| formula | symmetry | functional | volume [Å^3/atom] |
|---|---|---|---|
| tetragonal Tl2CuSnS4 | I-4, no. 82 | r2SCAN+rVV10 | 24.6 |
| monoclinic PtVSe4 | Cm, no. 8 | r2SCAN+rVV10 | 21.5 |
| LuPuSe2 | R-3m | DFT (r2SCAN) | 23.9 |
| tetragonal Sc4AgZn3 | P4/mmm, no. 123 | DFT (r2SCAN) | 18.8 |
| Ba6P3Br2Cl | P-3m1 | r2SCAN+rVV10 | 36.1 |
| monoclinic Rb2Cd2TeO6 | C2/m, no. 12 | DFT (r2SCAN) | 16.7 |
| UCoSi2 | Cmcm | DFT (r2SCAN) | 16.1 |
| hexagonal BaRu2In9 | P6/mmm, no. 191 | DFT (r2SCAN) | 24.6 |